{"formula": "HgMg2S2Se", "sg": "Cm", "xc": "DFT (PBEsol)", "hole mass (harmonic mean over directions) [m_e]": 0.262, "shear modulus (Hill average) [GPa]": 15.39, "Young's modulus (Hill average) [GPa]": 42.18, "Poisson's ratio (Hill average)": 0.370, "longitudinal speed of sound in a polycrystal [km/s]": 4.114, "transverse speed of sound in a polycrystal [km/s]": 1.868}
{"formula": "InSO3H", "sg": "P-1", "xc": "DFT (PBEsol)", "remark": "doubtful", "hole mass (harmonic mean over directions) [m_e]": 1.942}
{"formula": "Rb2PBr5", "sg": "I4mm", "xc": "DFT (PBEsol)", "remark": "doubtful", "hole mass (harmonic mean over directions) [m_e]": 1.670}
{"formula": "LuNbO4", "sg": "I4_1/amd", "xc": "DFT (r2SCAN)", "hole mass (harmonic mean over directions) [m_e]": 1.485, "median energy of the optical transitions [eV]": 8.750}
{"formula": "Ca3Hf2SnN6", "sg": "C2/m", "xc": "MS0", "hole mass (harmonic mean over directions) [m_e]": 0.463, "energy of mixing from CaHfN2 and CaSnN2 in the R-3m structure [meV/atom]": 39.16}
{"formula": "ZnSiO3", "sg": "Pnc2", "xc": "DFT (PBEsol)", "hole mass (harmonic mean over directions) [m_e]": 1.802, "shear modulus (Hill average) [GPa]": 93.56, "Young's modulus (Hill average) [GPa]": 246.1, "Poisson's ratio (Hill average)": 0.315, "longitudinal speed of sound in a polycrystal [km/s]": 8.003}
{"formula": "Ba2Sr2SeTe3", "sg": "Cmmm", "xc": "hybrid DFT (HSE06)", "hole mass (harmonic mean over directions) [m_e]": 0.407, "energy of mixing from Ba4SeTe3 and Sr4SeTe3 in the Cmmm structure [meV/atom]": 14.65}
{"formula": "Li2HOCl", "sg": "P4mm", "xc": "r2SCAN+D3(BJ)", "hole mass (harmonic mean over directions) [m_e]": 1.395}
{"formula": "ZnTaVO6", "sg": "Cm", "xc": "DFT (LDA)", "hole mass (harmonic mean over directions) [m_e]": 1.585}
{"formula": "Ag6NbSbSe6Te2", "sg": "R3m", "xc": "DFT (r2SCAN)", "hole mass (harmonic mean over directions) [m_e]": 0.702, "energy of mixing from Ag3NbSe3Te and Ag3SbSe3Te in the R3m structure [meV/atom]": -2.934}
{"formula": "ordered Mg0.25Cd0.5Hg0.25Te", "sg": "R3m", "xc": "DFT (PBEsol)", "hole mass (harmonic mean over directions) [m_e]": 0.092, "shear modulus (Hill average) [GPa]": 13.44, "Young's modulus (Hill average) [GPa]": 36.25, "elastic constant C11 [GPa]": 62.47, "elastic constant C12 [GPa]": 31.47}
{"formula": "Hf2Pt2InSb", "sg": "I-42d", "xc": "vdW-DF-cx", "hole mass (harmonic mean over directions) [m_e]": 0.498}
{"formula": "OsGe", "sg": "P2_13", "xc": "TPSS", "hole mass (harmonic mean over directions) [m_e]": 1.272, "median energy of the optical transitions [eV]": 2.214}
{"formula": "Ga2AlP2Sb", "sg": "Imm2", "xc": "DFT (r2SCAN)", "remark": "doubtful", "hole mass (harmonic mean over directions) [m_e]": 0.217}
{"formula": "CsLiCd3O4", "sg": "Cm", "xc": "DFT (LDA)", "hole mass (harmonic mean over directions) [m_e]": 0.789}
{"formula": "Mg3Zn2SSe4", "sg": "C2", "xc": "DFT (PBEsol)", "hole mass (harmonic mean over directions) [m_e]": 0.410, "shear modulus (Hill average) [GPa]": 19.75, "Young's modulus (Hill average) [GPa]": 53.05, "highest zone-centre vibration of the computed cell [cm⁻¹]": 328.0, "energy of mixing from Zn5SSe4 and Mg5SSe4 in the I-4 structure [meV/atom]": 12.75, "Poisson's ratio (Hill average)": 0.343}
{"formula": "CsNa2F3", "sg": "Immm", "xc": "SOGGA", "remark": "doubtful", "hole mass (harmonic mean over directions) [m_e]": 2.517}
{"formula": "TlAsS2", "sg": "P-1", "xc": "r2SCAN+rVV10", "hole mass (harmonic mean over directions) [m_e]": 0.550}
{"formula": "YBiO4", "sg": "I4_1/amd", "xc": "TASK", "remark": "doubtful", "hole mass (harmonic mean over directions) [m_e]": 0.989}
{"formula": "Y2PbTe4", "sg": "C2/m", "xc": "BEEF-vdW", "hole mass (harmonic mean over directions) [m_e]": 0.514}
{"formula": "CaAg2GeS2Se2", "sg": "C2", "xc": "TM", "hole mass (harmonic mean over directions) [m_e]": 0.409}
{"formula": "ordered RhPSe0.5S0.5", "sg": "P2_1", "xc": "BEEF-vdW", "remark": "doubtful", "hole mass (harmonic mean over directions) [m_e]": 0.423}
{"formula": "AuGaTe2", "sg": "Ibam", "case": "sheet, 1 layer", "xc": "rev-vdW-DF2", "hole mass (harmonic mean over directions) [m_e]": 0.243}
{"formula": "TlLaInCuCl6", "sg": "R3", "xc": "DFT (PBEsol)", "hole mass (harmonic mean over directions) [m_e]": 1.764, "median energy of the optical transitions [eV]": 5.843}